DFT results

At the r2SCAN+rVV10 level, a neutral Pb atom on Si's site in clean Si(001)-(2×1) under −1.5% biaxial strain (2.29 nm² cell) shows a mean length of the Pb atom's bonds to the host (in the top atomic layer) of 2.76 Å, a mean length of the Pb atom's bonds to the host (in the second atomic layer) of 2.71 Å, a mean length of the Pb atom's bonds to the host (in the third atomic layer (between the dimer rows)) of 2.60 Å, a mean length of the Pb atom's bonds to the host (in the third atomic layer (under a dimer row)) of 2.79 Å, a mean length of the Pb atom's bonds to the host (in the fourth atomic layer (between the dimer rows)) of 2.59 Å and a mean length of the Pb atom's bonds to the host (in the fourth atomic layer (under a dimer row)) of 2.57 Å.